Computed values

monolayer PtSe2 supported by a polar CuGaP2Se6 monolayer, √3×√3 on 1×1 cells, rotated by 30°, the polar layer strained to fit, the polar layer's dipole towards PtSe2, which lies on its side with the Cu by optB86b-vdW (remark: not checked against measurements) → electrostatic potential step (vacuum above minus below) 0.287 V
1L H-MoTe2 on polar 1L Ga2Te3 (α-In2Se3 type), 2×2 on √3×√3 cells, rotated by 30°, the polar layer strained to fit, the polar layer's dipole away from H-MoTe2, which lies on its sixfold side by rev-vdW-DF2 (remark: not checked against measurements; rough, as the gap is nearly or fully closed) → electrostatic potential step (vacuum above minus below) -0.600 V